First-principles data

When CoRh2Ni3Zn6 (space group Immm) is calculated with DFT-LDA (remark: doubtful: it includes the strain energy of another functional's geometry), the energy of formation is -0.29 eV per atom.

When F<sub>6</sub>KRbZn<sub>2</sub> (space group Fm-3m, no. 225) is calculated with DFT (PBEsol), the energy of formation is -2.55 eV per atom.

We ran WC on In<sub>4</sub>P<sub>3</sub>Sb (space group P3m1, no. 156) and found that its energy of formation is -0.12 eV per atom.

We ran MS0 on Al<sub>4</sub>InSb<sub>5</sub> (space group R3m, no. 160) and found that its energy of formation is -0.23 eV per atom.

We ran r2SCAN meta-GGA on La<sub>2</sub>Nb<sub>3</sub>Ru<sub>4</sub>Ta (space group C222, no. 21) and found that its energy of formation is -0.26 eV per atom.

When Si<sub>4</sub>TiZr<sub>3</sub> (space group Pm, no. 6) is calculated with HSE06 hybrid DFT, the energy of formation is -0.96 eV per atom.

When In<sub>4</sub>N<sub>3</sub>Te (space group Pm-3m, no. 221) is calculated with MS-B86bl, the energy of formation is 0.99 eV per atom.

When AlCMo<sub>3</sub>N (space group P-3m1, no. 164) is calculated with PET-OMAD-S (machine-learned potential) (remark: doubtful: it relaxed to a cell whose proportions differ from the given one's by over 8%), the energy of formation is -0.21 eV per atom.

When Hf3Ag (space group P4/mmm) is calculated with HSE06 hybrid DFT, the energy of formation is -0.02 eV per atom.

When BeCu<sub>2</sub>S<sub>3</sub>SeSi (space group Cm, no. 8) is calculated with PET-MAD-S 1.6+D3(BJ) (machine-learned potential), the energy of formation is -0.70 eV per atom.

We ran PET-OMAD-S (machine-learned potential) on Ag<sub>2</sub>BGaSSe<sub>3</sub> (space group P1, no. 1) and found that its energy of formation is -0.28 eV per atom.

We ran MACE-MPA-0 (machine-learned potential) on CuGaW<sub>4</sub> (space group I422, no. 97) and found that its energy of formation is 0.22 eV per atom.

When AlAsGa<sub>2</sub>P<sub>2</sub> (space group P-3m1, no. 164) is calculated with DFT (PBEsol), the energy of formation is -0.15 eV per atom.

We ran DFT (PBEsol) on B<sub>2</sub>Se<sub>4</sub>Sn (space group I422, no. 97) and found that its energy of formation is -0.18 eV per atom.

We ran vdW-DF3-opt1 on Cd<sub>3</sub>Mg<sub>3</sub>S<sub>2</sub>Se<sub>4</sub> (space group P3m1, no. 156) and found that its energy of formation is -1.02 eV per atom.

We ran BLYP on Ga<sub>5</sub>Ti<sub>3</sub> (space group Pmmm, no. 47) and found that its energy of formation is -0.29 eV per atom.

We ran BEEF-vdW on As<sub>2</sub>ClFO<sub>6</sub>Ti (space group P3, no. 143) and found that its energy of formation is -1.74 eV per atom.

We ran SevenNet-l3i5 (machine-learned potential) on AsCaIr (space group P-6m2, no. 187) and found that its energy of formation is -0.69 eV per atom.

We ran r²SCAN+rVV10 on AsCdGaSe (space group R3m, no. 160) and found that its energy of formation is -0.54 eV per atom.

When MgCdZn3S5 (space group R3m) is calculated with DFT (PBEsol), the energy of formation is -0.89 eV per atom.

We ran r2SCAN meta-GGA on AsGaO<sub>3</sub> (space group R3m, no. 160) and found that its energy of formation is -1.59 eV per atom.

We ran HSE06 hybrid DFT on VZn<sub>3</sub> (space group P6<sub>3</sub>/mmc, no. 194) (remark: doubtful: it includes the strain energy of another functional's geometry) and found that its energy of formation is -0.03 eV per atom.

We ran HSE06 hybrid DFT on SrIn5Pd2 (space group Immm) and found that its energy of formation is -0.59 eV per atom.

When AgHf<sub>4</sub>Pt (space group P4/mmm, no. 123) is calculated with RPA@r²SCAN, the energy of formation is -0.41 eV per atom.